First-principles data

Formula & Space group & System & Functional & Density of states within about 0.4 eV of the Fermi level [states/eV per atom] \\
\hline
NbMoGe₂Si₂ & Pm & In substitutional on Ge (next to 1 Ge, 4 Mo, 1 Nb and 4 Si), 25% In & GGA-PBE & 0.501 \\